Computed values

Crystal & Symmetry & Functional & Result \\
\hline
LaNiCuZn$_2$ & Imm2, orthorhombic & DFT (r2SCAN) & La 5d PDOS at E$_F$ (states/eV/La atom) 0.74; La 4f PDOS at E$_F$ (states/eV/La atom) 0.10; Ni 3d PDOS at E$_F$ (states/eV/Ni atom) 0.41; Cu 3d PDOS at E$_F$ (states/eV/Cu atom) 0.083; Zn 3d PDOS at E$_F$ (states/eV/Zn atom) 0.009 \\
KCuHfTeSe2 & P21/m & r2SCAN+rVV10 & Cu 3d PDOS at E$_F$ (states/eV/Cu atom) 0.047; Hf 5d PDOS at E$_F$ (states/eV/Hf atom) 0.20; Te 5s PDOS at E$_F$ (states/eV/Te atom) 0.00; Te 5p PDOS at E$_F$ (states/eV/Te atom) 0.12; Se 4p PDOS at E$_F$ (states/eV/Se atom) 0.014 \\
C14 Laves phase GdOs$_2$ & - & DFT (r2SCAN) & Gd 5d PDOS at E$_F$ (states/eV/Gd atom) 0.38; Gd 4f PDOS at E$_F$ (states/eV/Gd atom) 0.039; Os 5d PDOS at E$_F$ (states/eV/Os atom) 1.01 \\
PdCu$_{12}$Au$_3$ & P4/mmm, tetragonal & DFT (r2SCAN) & Pd 4d PDOS at E$_F$ (states/eV/Pd atom) 0.14; Cu 3d PDOS at E$_F$ (states/eV/Cu atom) 0.077; Au 5d PDOS at E$_F$ (states/eV/Au atom) 0.059 \\